Simulation summary

When Mo1 Nb5 [Cmmm] is calculated with DFT-HSE06 (remark: without LO-TO splitting), the highest optical phonon frequency at Γ is 245 cm-1.

When YZr2Al [P4/mmm] is calculated with DFT-HSE06, the D(E) averaged from about 0.2 eV below to about 0.2 eV above EF is 0.732 states/eV per atom, the Hill-averaged shear modulus GH is 46.36 GPa, the polycrystalline Young's modulus (Hill) is 116.5 GPa, the elastic modulus C11 is 132.6 GPa, the elastic modulus C12 is 67.71 GPa and the elastic modulus C13 is 51.40 GPa.

We ran GLLB-SC on Cs2 H4 Mg1 [I4/mmm] (uniaxial strain ε = +1.6% along [100]) and found that its calculated E_gap is 6.3 eV.

When As1 B1 Si2 [I-42d] is calculated with SOGGA (remark: without LO-TO splitting), the highest optical phonon frequency at Γ is 754 cm-1.